Simulation summary

HSE06 predicts that LaNiIn₃ [I4̄m2] has a D(E) averaged from about 0.2 eV below to about 0.2 eV above E_F of 0.454 states/eV per atom.
r²SCAN predicts that GeSi2 [Imma] (at 2 GPa) has a V/N of 20 Å3/atom.
HISS gives LaCuO [P4/nmm] (on the lattice of LaAuO) a theoretical electronic band gap of 0.0 eV.
PBEsol predicts that NaLuPoTe [R3m] (1 + 1 superlattice) has a theoretical electronic band gap of 0.9 eV.
GW (G₀W₀@HSE06) gives LiRuF₆ [P312] (ε_biax = +3% in the (112̄0) plane, all other strains zero) a theoretical electronic band gap of 6.0 eV.
r²SCAN gives cubic Na3Sb [Fm-3m] (+2.25% biaxial strain in the (001) plane) a strain energy of 0.896 meV atom⁻¹ and a mean in-plane stress σ_∥ (positive = tensile) of 0.405 GPa.
r²SCAN gives Cu₄HgO₅ [I4/m] a ⟨d_NN⟩ of 2.004 Å and a mean distance between the copper site and the 6 closest atoms of 2.160 Å.
MGGAC predicts that 1T-VSe2 [P-3m1] (+1% uniaxial strain along [0001]) has a D(E) averaged from about 0.2 eV below to about 0.2 eV above E_F of 0.514 states/eV per atom, a Fermi-surface average of v_F of 1.971 10⁵ m/s, an electron spin polarization in an energy window around E_F of 84.84 % and a highest spin magnetic moment among all atomic sites of 1.381 μB.
rVV10 predicts that AsTe [I4/mmm] has a minimum optical phonon frequency ω_min at the Γ point (imaginary modes negative) of 57.84 cm⁻¹.
rVV10 gives SnZr₂Se₃Te₃ [Cm] a V/N of 30 Å3/atom.
MACE-MPA-0 (machine-learned potential) gives NbV₂Mn₃Al₆ [Imm2] a V/N of 13 Å3/atom.
PBEsol predicts that BaIrRhB₂ [I4̄m2] (remark: without LO-TO splitting) has an ω_max(Γ) of 574 cm⁻¹.
HSE06 gives SiGe [P6̄m2] a theoretical lowest direct bandgap of 1.288 eV.
r2SCAN+rVV10 predicts that Mn₃Co₄Si [I4/mmm] has a D(E) averaged from about 0.2 eV below to about 0.2 eV above E_F of 0.507 states/eV per atom, an electron spin polarization in an energy window around E_F of 95.73 % and a highest spin magnetic moment among all atomic sites of 3.161 μB.
WC predicts that TaNi₂P₂ [P3̄m1] has a D(E) averaged from about 0.2 eV below to about 0.2 eV above E_F of 0.547 states/eV per atom.
PET-OMat-S (machine-learned potential) predicts that BiMoN3 [Cmcm] (-2% biaxial strain in the (001) plane) has a minimum optical phonon frequency ω_min at the Γ point (imaginary modes negative) of 59.46 cm⁻¹.